First-principles data

Mg₃NiO₄ (I4/mmm), temperature: 300, grain: 20 by Boltzmann equation in r2SCAN+U → average phonon linewidth-to-frequency ratio at 300 K from the Boltzmann transport equation with r2SCAN+U 0.87 %, wave-like tunneling fraction of the lattice thermal conductivity at 300 K from the Boltzmann transport equation with r2SCAN+U 1.55 %
manganese aluminate spinel (Fd3̄m), temperature: 300 by Boltzmann equation in r2SCAN+U → average phonon linewidth-to-frequency ratio at 300 K from the Boltzmann transport equation with r2SCAN+U 1.10 %, wave-like tunneling fraction of the lattice thermal conductivity at 300 K from the Boltzmann transport equation with r2SCAN+U 4.00 %
KMn₃O₆ (Cm), temperature: 300 by Boltzmann equation in r2SCAN+U → average phonon linewidth-to-frequency ratio at 300 K from the Boltzmann transport equation with r2SCAN+U 1.28 %, wave-like tunneling fraction of the lattice thermal conductivity at 300 K from the Boltzmann transport equation with r2SCAN+U 2.84 %
double perovskite Ba₂MoNiO₆ (Fm3̄m), temperature: 300, grain: 50 by Boltzmann equation in r2SCAN+U → average phonon linewidth-to-frequency ratio at 300 K from the Boltzmann transport equation with r2SCAN+U 1.49 %, wave-like tunneling fraction of the lattice thermal conductivity at 300 K from the Boltzmann transport equation with r2SCAN+U 4.71 %
Cu₇LaO₁₂ (Im3̄) by Boltzmann equation in r2SCAN+U → average phonon linewidth-to-frequency ratio at 300 K from the Boltzmann transport equation with r2SCAN+U 0.86 %
MgMo₂O₄ (Fd3̄m), temperature: 300 by Boltzmann equation in r2SCAN+U → average phonon linewidth-to-frequency ratio at 300 K from the Boltzmann transport equation with r2SCAN+U 0.63 %, wave-like tunneling fraction of the lattice thermal conductivity at 300 K from the Boltzmann transport equation with r2SCAN+U 1.45 %
CuGd₃O₆ (P1̄), temperature: 300 by Boltzmann equation in r2SCAN+U → average phonon linewidth-to-frequency ratio at 300 K from the Boltzmann transport equation with r2SCAN+U 2.70 %, wave-like tunneling fraction of the lattice thermal conductivity at 300 K from the Boltzmann transport equation with r2SCAN+U 13.04 %
K2NaCuF6 (Fm-3m) by Boltzmann equation in r2SCAN+U → average phonon linewidth-to-frequency ratio at 300 K from the Boltzmann transport equation with r2SCAN+U 14.3 %
FeMg₃₀NbO₃₂ (P4/mmm) by Boltzmann equation in r2SCAN+U → average phonon linewidth-to-frequency ratio at 300 K from the Boltzmann transport equation with r2SCAN+U 0.88 %
KMnPO₄ (potassium manganese phosphate) (P1̄) by Boltzmann equation in r2SCAN+U → average phonon linewidth-to-frequency ratio at 300 K from the Boltzmann transport equation with r2SCAN+U 15.8 %